Simulation summary

LaMgZnGa₂ [I4̄m2, no. 119]; r2SCAN; resistivity times mean free path along worst axis 25.3 ×10⁻¹⁶ Ω m²
CuSe₆Br₂ [P1̄, no. 2]; r2SCAN+rVV10; distance to the next valence band of its spin 0.00 eV
K₂Ac₂Ti₃O₁₀ [I4/mmm, no. 139]; r2SCAN shifted to the HSE06 gap; refractive index at 589 nm (across c) 2.12; refractive index at 589 nm (along c) 2.16
MgIr₂B₂ [I4/mmm, no. 139]; r2SCAN; permittivity at 633 nm (ε1) 19; permittivity at 633 nm (ε2) 18
W₂RhPt [P4/mmm, no. 123]; r2SCAN; bulk modulus 320 GPa
Cs₂Rb₃InCl₆ [C2/m, no. 12]; r2SCAN+rVV10; field gradient Vzz (Cs) 1.69 ×10²¹ V/m²; field gradient's asymmetry (Cs) 0.94; quadrupole coupling size (Cs) 0.140 MHz; highest NQR line (Cs) 0.027 MHz; field gradient Vzz (In) -0.76 ×10²¹ V/m²; field gradient's asymmetry (In) 0.78
Ti₂NbNi₂ [P4/mbm, no. 127]; r2SCAN; field gradient Vzz (Ti) -0.28 ×10²¹ V/m²; field gradient's asymmetry (Ti) 0.80; quadrupole coupling size (Ti) 1.70 MHz; highest NQR line (Ti) 0.338 MHz; field gradient Vzz (Nb) 9.94 ×10²¹ V/m²; field gradient's asymmetry (Nb) 0.00
MoAs₂S [C2/m, no. 12]; r2SCAN; electrons per atom (filled shells, Mo 4d) 5.2; band centre from the Fermi level (filled shells, Mo 4d) -3.15 eV; electrons per atom (filled shells, As 4s) 1.7; band centre from the Fermi level (filled shells, As 4s) -10.71 eV; electrons per atom (filled shells, As 4p) 3.2; band centre from the Fermi level (filled shells, As 4p) -3.16 eV
Sc2Co2Ge [Immm]; r2SCAN; unscreened plasma energy of free electrons 3.30 eV; least unscreened plasma energy over polarisations 1.86 eV; lowest plasmon 14.98 eV; sunlight absorbed by an opaque piece 45 %; daylight through a 10 nm film 23 %; width of hyperbolic range 0.23 eV
CeRh₃B₂ [P6/mmm, no. 191]; r2SCAN; states at the Fermi level per eV per atom of its element (Ce 5d) 0.29; states at the Fermi level per eV per atom of its element (Ce 4f) 0.59; states at the Fermi level per eV per atom of its element (Rh 4d) 0.46; states at the Fermi level per eV per atom of its element (B 2p) 0.25
LaNiRhGaP [P4/nmm]; r2SCAN; electrons per atom (filled shells, P 3p) 3.8; band centre from the Fermi level (filled shells, P 3p) -4.20 eV
Ag2Au6In [C2/m]; r2SCAN; volume 17.9 Å³/atom
CsNp(AsO₄)₂ [P3̄, no. 147]; r2SCAN; hole mass (in the ab plane) 25 m_e
SrCuAuGe₂ [I4̄m2, no. 119]; r2SCAN; reflectance (450 nm) 45 %; reflectance (550 nm) 44 %; reflectance (633 nm) 33 %; reflectance (650 nm) 33 %
TaNbW4Mo2 [P-4m2]; r2SCAN; mean Bader basin volume (Ta) 14.3 Å³; mean Bader basin volume (Nb) 13.7 Å³; mean Bader basin volume (W) 17.5 Å³; mean Bader basin volume (Mo) 15.9 Å³
LiYSeS [R3m]; HSE06; calculated band gap 2.66 eV
CaZnOS [Pca21]; r2SCAN; energy above hull 53 meV/atom; cohesive energy 4.39 eV/atom; density 3.61 g/cm³ [measured: CaZnOS (hexagonal, P63mc): density 3.66 g/cm³ (calculated from lattice parameters)]
CaMnSn₂Br₈ [P2/m, no. 10]; r2SCAN+U+rVV10; volume 31.7 Å³/atom
Ni₂Cu₃Au₄ [C2/m, no. 12]; r2SCAN; field gradient Vzz (Ni) -1.52 ×10²¹ V/m²; field gradient's asymmetry (Ni) 0.31; quadrupole coupling size (Ni) 5.97 MHz; highest NQR line (Ni) 3.03 MHz
Sc5Mg4Pt4 [I4/m]; r2SCAN; states at the Fermi level per eV per atom of its element (Sc 3d) 1.20; states at the Fermi level per eV per atom of its element (Pt 5d) 0.14
Sr₂AuGa₃ [Pmm2, no. 25]; r2SCAN; states at the Fermi level per eV per atom of its element (Sr 4d) 0.23; states at the Fermi level per eV per atom of its element (Au 5d) 0.062; states at the Fermi level per eV per atom of its element (Ga 4s) 0.023; states at the Fermi level per eV per atom of its element (Ga 4p) 0.33
Ta₄MoRh [P4/mmm, no. 123]; r2SCAN; states at the Fermi level 0.57 per eV per atom
Sr₂Mg₆Si₃ [P6̄2m, no. 189]; r2SCAN; mean Bader basin volume (Sr) 21.2 Å³; mean Bader basin volume (Mg) 10.1 Å³; mean Bader basin volume (Si) 50.1 Å³
Hg2PBrCl [C2/m]; HSE06; calculated band gap 2.13 eV